1. Pt3Se2 [R32, No. 155]: GGA-PBEsol mean density of states in a window of roughly ±0.2 eV centred on E_F 0.363 states/eV per atom, isotropic shear modulus μ (Hill approximation) 28.45 GPa, Young's modulus (Voigt–Reuss–Hill average) 79.89 GPa, elastic stiffness c11 200.5 GPa, elastic stiffness c12 132.4 GPa, elastic stiffness c13 89.88 GPa
2. HfTiAl [P63/mmc]: HSE06 hybrid DFT mean density of states in a window of roughly ±0.2 eV centred on E_F 0.727 states/eV per atom
3. NiRuCu3 [Imm2]: r2SCAN+rVV10 (remark: doubtful: it includes the strain energy of another functional's geometry) ΔH_f 0.1 eV atom⁻¹
4. La2AgAuO4 [P-1, No. 2]: r2SCAN meta-GGA directional harmonic mean hole mass ⟨1/m_h*⟩⁻¹ 0.851 m_e
5. SrFeHgGa2 [P4/mmm, No. 123]: r2SCAN meta-GGA (remark: not the ground state; doubtful) mean density of states in a window of roughly ±0.2 eV centred on E_F 0.362 states/eV per atom
6. Ta4SnC2Se [P-6m2, No. 187], +3% uniaxial strain along [1-100]: r2SCAN meta-GGA lattice constant a 3.416 Å, unit cell dimension c 12.48 Å, density ρ 12.65 g/cm³, average nearest-neighbor distance 2.363 Å, smallest first-neighbour distance of carbon 2.194 Å, longest C–X distance (X = first-shell neighbor) 2.244 Å
7. Hf2ZrNbS8 [P3m1, No. 156], at 2 GPa: rev-vdW-DF2 mean density of states in a window of roughly ±0.4 eV centred on E_F 0.241 states/eV per atom
8. PbIn2Se2Te2 [I-4m2, No. 119]: OFR2 (remark: doubtful: it includes the strain energy of another functional's geometry) ΔH_f -0.3 eV atom⁻¹
9. TaNb3Co4P4 [Pm], at 9 GPa: optB88-vdW mean density of states in a window of roughly ±0.4 eV centred on E_F 0.685 states/eV per atom
10. SbNSe [P2_1/c, No. 14]: rev-vdW-DF2 lattice constant a 8.717 Å, unit-cell edge length b 4.703 Å, unit cell dimension c 9.180 Å, density ρ 3.835 g/cm³, average nearest-neighbor distance 2.095 Å, conventional unit cell angle β 98.83 °
11. ZnMoN2 [P3m1]: LAK mean density of states in a window of roughly ±0.4 eV centred on E_F 0.462 states/eV per atom
12. TaMnNi5Rh [Pmmm, No. 47], +1.6% uniaxial strain along [010]: r2SCAN meta-GGA spectral reflectance at 589 nm 62.62 %, refractive index at 589 nm 4.570, extinction coefficient κ (λ = 589 nm) 4.228, refractive index at 193 nm 1.111, extinction coefficient κ (λ = 193 nm) 2.192
13. Mg3N2 [P-3m1, No. 164], +3% biaxial strain in the (11-20) plane: mBJ directional harmonic mean hole mass ⟨1/m_h*⟩⁻¹ 0.591 m_e
14. ZrNi2Sb [P63/mmc]: HSE06 hybrid DFT calculated bandgap 0.0 eV
15. TaCo4Al3 [P4/mmm]: PBEsol+DMFT largest long-lived d-shell local moment in the paramagnetic state 0.142 Bohr magnetons, maximum equal-time d-shell moment 1.393 Bohr magnetons, quasiparticle mass renormalization 1.296
16. InAl3SbAs3 [P3m1, No. 156]: PET-MAD-S 1.6 (machine-learned potential) ΔH_f -0.4 eV atom⁻¹